DFT results

Within DFT-r2SCAN, ordered Cd0.75Zn0.25Te (No. 38) is found to have an E_f of -0.55 eV atom⁻¹.
Within WC, Cd2GeTe4 (No. 82) is found to have an E_f of -0.18 eV atom⁻¹.
ordered Sn0.5Si0.5O2 (No. 65) was studied in rMS-RPBEl, where its E_f equals -1.85 eV atom⁻¹.
Within SevenNet-l3i5 (machine-learned potential), Sc2ZnIn (No. 123) is found to have an E_f of -0.42 eV atom⁻¹.
ordered Mg0.25Cd0.5Hg0.25Te (No. 38) was studied in PET-OMat-S+D3(BJ) (machine-learned potential), where its E_f equals -0.40 eV atom⁻¹.
WV3Si3Ge (No. 6) was studied in DFT (LDA) (remark: doubtful: it includes the strain energy of another functional's geometry), where its E_f equals -0.25 eV atom⁻¹.
MnIrBr6 (No. 148) was studied in DFT-PBEsol, where its E_f equals -0.52 eV atom⁻¹.
Co4Al3Si (Im-3m) was studied in DFT-PBEsol, where its E_f equals -0.63 eV atom⁻¹.
Sc3Hf2AlRh6 (No. 71) was studied in SevenNet-l3i5 (machine-learned potential) (remark: doubtful: it relaxed to a cell whose proportions differ from the given one's by over 8%), where its E_f equals -1.01 eV atom⁻¹.
Within DFT-PBEsol, CaSiAs2 (No. 122) is found to have an E_f of -0.56 eV atom⁻¹.
Ca4PdPtAu2P4 (No. 44) was studied in rev-vdW-DF2 (remark: doubtful: it includes the strain energy of another functional's geometry), where its E_f equals -1.01 eV atom⁻¹.
Within r2SCAN+D3(BJ)-ATM, Cs2BiOF5 (No. 107) is found to have an E_f of -2.37 eV atom⁻¹.
LaScOs (No. 129) was studied in DFT-PBEsol, where its E_f equals -0.21 eV atom⁻¹.
Within DFT (LDA), Pb4GeSn3 (Amm2) is found to have an E_f of 0.15 eV atom⁻¹.
Within DFT-PBEsol, Ba2Ag2SeTeBr2 (P4mm) is found to have an E_f of -1.35 eV atom⁻¹.
Ta5Ti3C4 (No. 8) was studied in MACE-MPA-0 (machine-learned potential), where its E_f equals -0.66 eV atom⁻¹.
Within DFT-HSE06, Ag2ZnSiS2Se2 (No. 42) is found to have an E_f of -0.53 eV atom⁻¹.
Within MACE-MPA-0 (machine-learned potential), La2ZnTiO6 (R-3) is found to have an E_f of -3.13 eV atom⁻¹.
LuCoIn5 (No. 123) was studied in DFT-HSE06, where its E_f equals -0.18 eV atom⁻¹.
Within DFT-HSE06, PdAuZn (Cm) is found to have an E_f of -0.46 eV atom⁻¹.
Pb3SSe2 (No. 15) was studied in DFT-HSE06, where its E_f equals -0.59 eV atom⁻¹.
Within DFT-PBEsol, CuPt3Al8 (Pm-3m) is found to have an E_f of -0.70 eV atom⁻¹.
Within MACE-MPA-0+D3(BJ) (machine-learned potential), MgZn5TeSSe4 (No. 8) is found to have an E_f of -0.72 eV atom⁻¹.
Rb2SrCd2S4 (No. 12) was studied in DFT (LDA) (remark: doubtful: it includes the strain energy of another functional's geometry), where its E_f equals -1.25 eV atom⁻¹.
Cs2NaGaBr6 (Fm-3m) was studied in PET-OMat-S (machine-learned potential), where its E_f equals -1.49 eV atom⁻¹.
Li5GaO4 (pentalithium gallate) (No. 10) was studied in SevenNet-l3i5 (machine-learned potential), where its E_f equals -1.84 eV atom⁻¹.
Within DFT-PBEsol, ordered IrIn0.5Al0.5 (No. 123) is found to have an E_f of -0.48 eV atom⁻¹.
Within SOGGA, In2Ga3N3Sb2 (No. 160) is found to have an E_f of -0.10 eV atom⁻¹.
Within DFT (LDA), CaZnC2N4 (R-3m) (2 + 2 superlattice) (remark: doubtful: it includes the strain energy of another functional's geometry) is found to have an E_f of -0.71 eV atom⁻¹.
CrAg3S4 (No. 215) was studied in DFT-r2SCAN, where its E_f equals -0.27 eV atom⁻¹.
Be6ZnS2Se5 (No. 160) was studied in r2SCAN+SOC (remark: doubtful: it includes the strain energy of another functional's geometry), where its E_f equals -0.97 eV atom⁻¹.
InAlB2Sb3P (Pmm2) was studied in r2SCAN+SOC, where its E_f equals 0.19 eV atom⁻¹.